First-principles data

formula  space group  functional  result
Ni3PdSi4  P21/m  PBEsol+DMFT at 600 K with a fixed double counting, paramagnetic  paramagnet's gap by DMFT 0.0 eV; mass enhancement by DMFT 1.11; electronic heat capacity coefficient γ by DMFT, per formula unit 5.7 mJ/(mol K²); largest instantaneous local moment along one axis by DMFT 0.97 μB; paramagnet's largest lasting local moment along one axis by DMFT 0.04 μB
AlAsIn₂S₃  Cm  r2SCAN+rVV10  shear modulus 17 GPa; Young's modulus 45 GPa
A15 Nb₃Pt  -  DFT-r2SCAN  energy of formation -0.46 eV/atom
Zr3Co2Zn  P4/mmm  the RPA on formation and cohesion (on r2SCAN's orbitals)  cohesive energy by the RPA 4.79 eV per atom